According to DFT-HSE06, CdZn3SeS3 (Cm) has a computed electronic band gap of 2.66 eV.

According to r2SCAN+U+rVV10, K4Co7O14 (R3, no. 146) has a computed electronic band gap of 1.42 eV.